Simulation summary

Crystal	Symmetry	Case	Theory	Result
RhCo4RuMoTa	Amm2	uniaxial strain ∥ [100]: +1.5%	r²SCAN	density of states within about 0.2 eV of the Fermi level 0.723 states/eV per atom; energy relative to the unstrained cell 3.776 meV/atom; uniaxial stress, positive in tension 6.523 GPa
ScSi2	Cmcm	-	HSE	density of states within about 0.2 eV of the Fermi level 0.302 states/eV per atom